Computed values

Within r²SCAN, GaPd₂La₅ (space group I4/mcm) is found to have a mean Bader charge on lanthanum atoms of 1.03 e, a mean Bader charge on palladium atoms of -1.66 e and a mean Bader charge on gallium atoms of -1.83 e.

CuCaSrO₂Cl₂ (space group I4mm) was studied in r²SCAN+U, where its net magnetic moment μ equals 0.00 μ_B/atom.

Ni₂NdAs₂ (space group I4/mmm) was studied in r²SCAN, where its shear modulus equals 56.2 GPa, its Young modulus equals 145 GPa, its negative ratio of transverse to axial strain equals 0.29, its ρ_calc equals 8.21 g cm⁻³, its bulk modulus equals 115 GPa and its universal anisotropy index A^U equals 0.45.

Sc₂CeRb₂Se₆ (space group C2/m) was studied in r²SCAN+rVV10, where its electron effective mass m_n* (density of states) equals 34 m_0, its 300 K effective density of conduction-band states N_C equals 5e+21 cm⁻³, its energy separation between the two lowest conduction bands equals 0.16 eV, its effective mass (holes) equals 1.2 m_0, its density of states effective mass of holes equals 2.3 m_0 and its hole effective density of states (Nv) at 300 K equals 8.9e+19 cm⁻³.

Within r²SCAN, Sn₂Zn₃Ni₂ (space group P6₃/mmc) is found to have a partial DOS of Ni 3d states at E_F per eV and Ni atom of 0.29, a partial DOS of Zn 3d states at E_F per eV and Zn atom of 0.007, a partial DOS of Sn 5s states at E_F per eV and Sn atom of 0.048 and a partial DOS of Sn 5p states at E_F per eV and Sn atom of 0.30.

CsTl(SH)2 (space group I4/m) was studied in r²SCAN+rVV10, where its closest H–S contact distance equals 1.36 Å, its closest Tl–S contact distance equals 3.15 Å and its closest Cs–S contact distance equals 3.50 Å.

Within r²SCAN, Zn₃Au₄MgLa₂ (space group P4̄m2) is found to have a spectral reflectance R(λ) at 450 nm of 48 %, a spectral reflectance R(λ) at 550 nm of 63 %, a spectral reflectance R(λ) at 633 nm of 66 % and a spectral reflectance R(λ) at 650 nm of 66 %.

Zn₅Cu₂ (space group C2/c) was studied in r²SCAN, where its formation energy equals -0.09 eV atom⁻¹.

CaTiPt2Ga2 (space group P-3m1) was studied in r²SCAN, where its average Bader volume per Ca atom equals 13.9 Å3, its average Bader volume per Ti atom equals 10.3 Å3, its average Bader volume per Pt atom equals 27.0 Å3 and its average Bader volume per Ga atom equals 16.4 Å3.

Within r²SCAN, CdV2O6 (space group C2/m) is found to have a computed E_gap of 2.93 eV.

scandium monosulfide (space group P6₃/mmc) was studied in r²SCAN, where its visible light transmission (VLT) through a 10 nm film equals 61 %, its hyperbolic window width equals 0.00 eV and its average interband ε₂ between 800 and 2500 nm equals 20.

Y₂ErRb₃S₆ (space group C2/m) was studied in r²SCAN+rVV10, where its m_e* equals 0.55 m_0.

Within r²SCAN, PtPd₄Ta₂ (space group C2/m) is found to have a closest Ta–Pt contact distance of 2.71 Å, a smallest palladium–palladium separation d_min of 2.72 Å and a closest Ta–Pd contact distance of 2.73 Å.

Within r²SCAN, AuScGe (space group Pnma) is found to have an ε″ (interband, 0.5 eV) of 18, an ε″ (interband, 0.75 eV) of 21, an ε″ (interband, 1 eV) of 22, an ε″ (interband, 1.25 eV) of 26, an ε″ (interband, 1.5 eV) of 28 and an ε″ (interband, 2 eV) of 27.

ErMo6Se8 (space group R-3) was studied in r²SCAN, where its Re(ε) at 633 nm equals 22 and its optical dielectric constant (imaginary part, 633 nm) equals 10.

Ga₂AuSe₄ (space group P4̄2m) was studied in r²SCAN+rVV10, where its plasma frequency equals 2.65 eV, its Fermi-surface rms average of v_F equals 3.63 ×10⁵ m/s, its interconnect figure of merit ρλ equals 26.7 ×10⁻¹⁶ Ω m², its smallest principal plasma frequency equals 1.24 eV, its maximum Drude plasma frequency equals 3.13 eV and its resistivity–mean free path product along the best axis equals 20.0 ×10⁻¹⁶ Ω m².